Simulation summary

formula & case & theory & remark & result \\
\hline
amorphous TiO2 & reaction Ti-O + CH3OH → Ti-OCH3 + H-O of one molecule with one Ti-O bond, at one 1.96 Å bond picked as typical, with the attacked Ti bonded to 6 O, and the leaving O to 3 Ti at angles of 99° and 102° to the bond & transition-state theory on r2SCAN+rVV10 & not checked against measurements; a learned potential made the glass; other bonds change too; the search is unsure in glasses with a metal; includes the molecule's move from another atom, where it may react more easily; rough, as the saddle's unstable mode wasn't resolved; the attacked bond doesn't fully break; no tunnelling or back reaction & log10 of the rate constant in s⁻¹ (once the molecule is beside the bond, 400 °C) -15.7; log10 of the rate constant in s⁻¹ (once the molecule is beside the bond, 900 °C) -3.9 \\
outward diffusion of F at the Al-terminated NiAl(100) surface & 1.5 F atoms/nm², from its most stable site up to 2.15 Å deep to that on the surface & BEEF-vdW + harmonic transition-state theory on rescaled rev-vdW-DF2 geometries and vibrations & not checked against measurements & log10 of the rate constant in s⁻¹ (200 °C) 7.2; log10 of the rate constant in s⁻¹ (300 °C) 8.2; log10 of the rate constant in s⁻¹ (400 °C) 8.9 \\
O ingress at the Sc-terminated (010) face of ScSi & axes c < a < b, 1.7 O atoms/nm², from the most stable surface site to the most stable site within 2.15 Å below the surface & RPBE + harmonic transition-state theory on rescaled rev-vdW-DF2 geometries and vibrations & not checked against measurements; run without spin, though it may be magnetic & log10 of the rate constant in s⁻¹ (200 °C) -13.3; log10 of the rate constant in s⁻¹ (300 °C) -8.8; log10 of the rate constant in s⁻¹ (400 °C) -5.6 \\